Calculated properties

MgBeMn2Te4 (Cm), +4.5% uniaxial strain along [010], other dimensions held | r2SCAN50 | magnetization M: 0.0 μB/atom